First-principles data

HISS predicts that an N vacancy near the interface of Si3N4 on Si(001) (3.7 Å into the amorphous Si3N4 from interface 1) (remark: one site in one model; shallow levels aren't counted) has a stable charge state at the Si VBM of 1 e and a defect charge state with the Fermi level at the Si conduction band edge of -1 e.